First-principles data

surface-hydroxylated m-ZrO2(001) (7.5 OH_br/nm²), surface Zr atom (bonded to 6 O, and to N of the adsorbate; 1.0 Å below the adsorbate-free surface's top heavy atom) beside the adsorbed product of the step O-H* + O-Hf(C5H5)(NMe2)2* → (O)2Hf(C5H5)(NMe2)* + HNMe2 (earlier: HfCp(NMe2)3 binds at O-H and loses NMe2 as HNMe2), adsorbate coverage of 0.93 per nm²; r2SCAN ΔSCF on r2SCAN+rVV10 geometries (remark: its lab check passed, but had no case like this; its calibration, in a metal, may not carry over; the product may have lower forms; less sure for a transition metal in a compound); core-level Zr 3d5/2 binding energy (from the vacuum level of the adsorbate-free surface, calibrated to one measured line) 186.52 eV